First-principles data

DFT-PBEsol gives a silicon-on-gallium substitution (Si_Ga) (site 2 of 3) in La-Cu-Ga-Al compound La2CuGa4Al3 (#21) (1 in 12) a substitution energy E_sub of 0.45 eV.
PET-MAD-S 1.6 (machine-learned potential) predicts that a chlorine-on-carbon substitution (Cl_C) (site 1 of 2) in 4H-carborundum (1 in 16) has a substitution energy E_sub of 3.70 eV.
DFT-PBEsol gives yttrium indium oxide (Y4In2O) (#11) a D(E) averaged from about 0.4 eV below to about 0.4 eV above EF of 0.707 states/eV per atom.
DFT (LDA) gives BaMnP2S8 (P-3) (remark: doubtful: it includes the strain energy of another functional's geometry) an enthalpy of formation of -0.76 eV atom⁻¹.
HISS gives Ga2GeBi (110) (#122) (10.6 Å film) a theoretical bandgap of 0.00 eV.
r2SCAN+SOC gives Bi substituting for Sn in U2Ru2Sn (P4/mbm) (1 in 6) (remark: doubtful: it includes the strain energy of another functional's geometry) a substitution energy E_sub of 0.62 eV.
DFT (r2SCAN) gives the (010) face of titanium molybdenum carbide (Ti3MoC4) (#12) (6.1 Å film) an average nearest-neighbor distance of 2.033 Å, a slab thickness between the outermost nuclei of 4.596 Å and a minimum interatomic distance of 1.985 Å.
DFT (r2SCAN) gives a neutral bismuth self-interstitial (Bi_i) in calcium bismuth antimonide (Ca2BiSb) (#160) (32-atom cell) a maximum change in position of a host atom of 0.316 Å.
DFT (r2SCAN) predicts that a neutral yttrium-on-indium antisite defect (Y_In) in yttrium scandium indium oxide (Y2ScInO) (#123) (30-atom cell) has an avg. 1NN radial relaxation around the defect (+ outward, − inward) of 0.026 Å and a maximum change in position of a host atom of 0.068 Å.
PET-OMat-S (machine-learned potential) gives the (11-20) face of Ba-Ag-Bi compound BaAgBi (#187) (12.2 Å film) a specific surface energy of 0.50 J/m^2.
DFT (LDA) predicts that a neutral P vacancy (next to 3 Al and 1 In) in InAlPSb (R3m) (32-atom cell) (remark: doubtful) has a net spin magnetization integrated over the cell of 0.467 Bohr magnetons and a largest on-site spin moment of 0.136 Bohr magnetons.
DFT-PBEsol predicts that cobalt nickel silicide (CoNi2Si6) (#12) (remark: doubtful: the k-mesh, or the interpolation on it, may be too coarse) has a D(E) averaged from about 0.4 eV below to about 0.4 eV above EF of 0.186 states/eV per atom.
WC predicts that the (100) face of manganese zinc nitride (MnZn2N3) (#36) (4.7 Å film) (remark: not the ground state) has a work function of 3.77 eV.
hybrid DFT (HSE06) predicts that an aluminum-on-silicon substitution (Al_Si) in Sc4SiAsS2 (#10) (1 in 4) (remark: doubtful: it includes the strain energy of another functional's geometry) has a substitution energy E_sub of 1.84 eV.
hybrid DFT (HSE06) predicts that a neutral P vacancy (site 6 of 8) in In3Al5P8 (R3m) (48-atom cell) (remark: doubtful: a hybrid seldom loses a moment, so this one has probably kept a false state from its start) has a theoretical widest DOS gap near the Fermi level EF of 1.043 eV, a theoretical energy gap between occupied and unoccupied states of 0.000 eV, a net spin magnetization integrated over the cell of 0.000 Bohr magnetons and a largest on-site spin moment of 0.000 Bohr magnetons.
BEEF-vdW gives a ruthenium-on-iron substitution (Ru_Fe) in Fe-Co compound FeCo5 (#189) (1 in 6) (remark: doubtful) a net spin magnetization integrated over the cell of 61.44 Bohr magnetons.